formula; space group; functional; result
As2LiO7Sc; #5; a calculation of effective masses (r2SCAN on HSE06's structure, without spin-orbit coupling); "hole effective mass in the lightest direction 2.38 m_e; hole effective mass in the heaviest direction 8.36 m_e; separation ΔE between the top valence band and the next lower band at the hole band edge 0.32 eV; minimum interband spacing to the next-higher band over near-edge electron states 1.16 eV; minimum splitting between the top two valence bands near the VBM 0.15 eV"
Li4ZnP2; R3m; a calculation of effective masses (r2SCAN on HSE06's structure, without spin-orbit coupling); "hole effective mass in the lightest direction 0.20 m_e; hole effective mass in the heaviest direction 0.98 m_e; separation ΔE between the top valence band and the next lower band at the hole band edge 0.08 eV; minimum interband spacing to the next-higher band over near-edge electron states 0.35 eV; minimum splitting between the top two valence bands near the VBM 0.00 eV"
N2SrZn2; #164; a calculation of effective masses (r2SCAN on HSE06's structure, without spin-orbit coupling); "hole effective mass in the lightest direction 0.63 m_e; hole effective mass in the heaviest direction 1.42 m_e; separation ΔE between the top valence band and the next lower band at the hole band edge 0.00 eV; minimum interband spacing to the next-higher band over near-edge electron states 2.38 eV; minimum splitting between the top two valence bands near the VBM 0.00 eV; larger of the average electron and hole effective masses in r2SCAN 0.78 m_e"
Sr3SnSeS3; Pmn21; a calculation of effective masses (r2SCAN on HSE06's structure, without spin-orbit coupling); "hole effective mass in the lightest direction 0.11 m_e; hole effective mass in the heaviest direction 27.88 m_e; separation ΔE between the top valence band and the next lower band at the hole band edge 0.38 eV; minimum interband spacing to the next-higher band over near-edge electron states 0.05 eV; minimum splitting between the top two valence bands near the VBM 0.08 eV; abs(Ec↑ − Ec↓) 0.00 eV"